DFT results

PbCd4Te5 (I4/mmm); HSE06 (remark: doubtful); density of states within about 0.2 eV of the Fermi energy: 0.185 states/eV per atom
Fe₂Nb₂Sc₂SiGe₃ (Cm, No. 8), +0.75% biaxial strain in the (100) plane; SG4; density of states within about 0.2 eV of the Fermi energy: 0.716 states/eV per atom